DFT results

VSi$_{2}$ (vanadium disilicide) (#180), (0001)-oriented surface, C40-type, relaxed 1×1 slab of thickness 19.0 Å, cleaved between layers 2.11 Å apart, each face terminated by V and Si atoms by r²SCAN (remark: r2SCAN probably overstates the clean faces' magnetism) → workfunction 4.0 eV; vs expt.: VSi2 (P6222): work function = 3.2 eV (298 K)
Cu (copper) (#225), decohesion at a (111) layer of tin atoms substituting for copper, Sn coverage 6.03 atoms nm⁻² or 1 per 3 primitive 1×1 cells, no net cell charge, cleavage through a 2.06 Å interlayer gap, Sn on the relaxed free surface after separation by r²SCAN → workfunction (of the face with Sn) 4.3 eV
Ni (nickel) (#225), (701)-oriented surface, non-reconstructed, misoriented from the (100) plane by GGA-PBEsol (remark: not checked against measurements) → workfunction 4.9 eV; vs expt.: Ni (Fm-3m): work function = 5.15 eV (clean metal electrode)
TaN (P-6m2), cleavage through a sheet of Pt on Ta sites in the (10-10) plane, WC-type structure, 2.95 Pt per nm² or 1 per 4 primitive cells of the plane, neutral cell, cut between atomic planes 1.70 Å apart, with N outermost on one side and Ta on the other, with Pt on the relaxed surface after cleaving by r²SCAN (remark: r2SCAN probably overstates the clean faces' magnetism; the clean faces are a reconstruction, which may need heat to form) → workfunction (of the face with Pt, on the side cut with Ta outermost) 4.6 eV
Pt(111) with a quarter monolayer of C by RPBE (remark: the added element's arrangement is assumed) → workfunction 5.5 eV
CdTe (F-43m), (100) surface, 19.7 Å slab, relaxed in the 1×1 cell, cut between atomic planes 1.64 Å apart, with Te outermost on one side and Cd on the other by r²SCAN (remark: the clean faces are a reconstruction, which may need heat to form; may depend on the slab's thickness) → workfunction (on the side cut with Te outermost) 6.0 eV, workfunction (on the side cut with Cd outermost) 4.1 eV
Co (cobalt metal) (#194), (0001) cleavage through a layer of interstitial O, O coverage 4.78 atoms nm⁻² or 1 per 4 primitive 1×1 cells, no net cell charge, cleavage through a 1.98 Å interlayer gap, O on the relaxed free surface after separation by GGA-PBEsol → workfunction (of the face with O) 5.6 eV